Compound	Space group	Case	Theory	Remark	Result	measured
hexagonal Ge3As4	P6_3/m	-	PBE	doubtful	electronic DOS in a window of about ±0.4 eV centered on the Fermi energy 0.252 states/eV per atom	-
hexagonal AlOs3YSi	P6_3/mmc	-	r2SCAN	-	electronic DOS in a window of about ±0.4 eV centered on the Fermi energy 0.866 states/eV per atom	-
monoclinic HgMg5	P2/m	-	LAK	-	electronic DOS in a window of about ±0.4 eV centered on the Fermi energy 0.310 states/eV per atom	-
monoclinic Ta8CN7	Pm	-3% uniaxial strain along [100]	PBEsol	-	electronic DOS in a window of about ±0.4 eV centered on the Fermi energy 0.294 states/eV per atom; total energy per atom referenced to zero strain 9.048 meV per atom; uniaxial stress (+ tensile, − compressive) -7.243 GPa	-
monoclinic Nb2HfC3	C2/m	-	PBE	-	electronic DOS in a window of about ±0.4 eV centered on the Fermi energy 0.319 states/eV per atom	-
ZrTaTi2Ge2Si6	C2	-	PBEsol	-	electronic DOS in a window of about ±0.4 eV centered on the Fermi energy 0.275 states/eV per atom	-
cubic Co7Hf4Ge6	Im-3m	-	r2SCAN	-	electronic DOS in a window of about ±0.4 eV centered on the Fermi energy 0.396 states/eV per atom	-
magnetite (Fe3O4)	-	-	r2SCAN	not the ground state	electronic DOS in a window of about ±0.4 eV centered on the Fermi energy 0.433 states/eV per atom; spin polarisation near the Fermi level -99.78 %; maximum spin magnetic moment on a single atom 3.841 μ_B	ordered moment 3.82 μB (for Fe, A site, polarized neutron diffraction)